DFT results

r2SCAN+rVV10 run on C3H4N8O4 (P-1) finished: effective mass of holes at an angle of 15° to [101] = 19 m₀, hole mass m_h at 17° off the b-axis = 38 m₀
HSE06 run on orthorhombic VLi2F4 (Imma, no. 74) finished: calculated electronic band gap = 4.47 eV
r2SCAN+rVV10 run on triclinic CdN4H10S2O8 (P-1, no. 2) finished: electron effective mass m* = 0.80 m₀
r2SCAN+U run on tetragonal ULaBa2O6 (I4/m, no. 87) finished: mean atoms-in-molecules (AIM) charge on Ba = 1.58 e, mean atoms-in-molecules (AIM) charge on La = 2.11 e, mean atoms-in-molecules (AIM) charge on U = 2.77 e, mean atoms-in-molecules (AIM) charge on O = -1.34 e
r2SCAN run on tetragonal AuRbO (I4/mmm, no. 139) finished: ΔE_f = -0.94 eV per atom
r2SCAN run on cubic AlPu3 (Pm-3m, no. 221) finished: ε_2^inter(0.5 eV) = 36, ε_2^inter(0.75 eV) = 46, ε_2^inter(1 eV) = 47, ε_2^inter(1.25 eV) = 35, ε_2^inter(1.5 eV) = 36, ε_2^inter(2 eV) = 26
r2SCAN run on monoclinic Zn2La6N (P2_1/c, no. 14) finished: electron count per formula unit in the interstitial region = 0.23
r2SCAN run on hexagonal In3Ag2RuMg3 (P-62m, no. 189) finished: ε_2^inter(3 eV) = 15, ε_2^inter(5 eV) = 3.7
r2SCAN+rVV10 shifted to the HSE06 gap run on monoclinic C35H27N3O2 (C2, no. 5) finished: static refractive index n(0) = 1.78, clamped-ion dielectric permittivity ε(∞) = 3.17, index of refraction at 589 nm = 1.83, long-wavelength birefringence = 0.098, birefringence at 589 nm = 0.112, constringence = 21
r2SCAN+rVV10 run on tetragonal La4Ba2Sb3N2 (I4/mmm, no. 139) finished: reflectivity (450 nm) = 38 %, reflectivity (550 nm) = 31 %, reflectivity (633 nm) = 30 %, reflectivity (650 nm) = 30 %
r2SCAN run on AgCrTiS4 (I212121) finished: ΔE_f = -1.06 eV per atom
r2SCAN run on hexagonal AlFeLa3S7 (P6_3, no. 173) finished: separation of the two highest valence bands in the VBM spin channel = 0.86 eV
r2SCAN run on monoclinic SnNi4Mn (C2/m, no. 12) finished: density of electronic states at ε_F = 0.51 per eV per atom
r2SCAN shifted to the HSE06 gap run on monoclinic OsFeTe4 (P2/m, no. 10) finished: calculated absorption onset energy minus bandgap = 0.60 eV, photon energy at which the direct absorption coefficient reaches 10 μm⁻¹ = 1.73 eV, α at 589 nm (direct transitions only) = 25 per μm, theoretical maximum power conversion efficiency of a 0.5 μm thick solar cell from direct absorption = 17.0 %
r2SCAN run on tetragonal Fe5Nb2SiB2 (P4/mbm, no. 127) finished: B 2p orbital occupancy per atom = 2.7, DOS-weighted average of E − E_F over occupied B 2p states = -4.38 eV
r2SCAN run on tetragonal Pt2IrCr (P4/mmm, no. 123) finished: Cr-site V_zz = 1.00 ×10²¹ V/m², EFG asymmetry (Cr) = 0.00, magnitude of C_Q(Cr) = 3.64 MHz, highest nuclear quadrupole resonance frequency of chromium = 1.82 MHz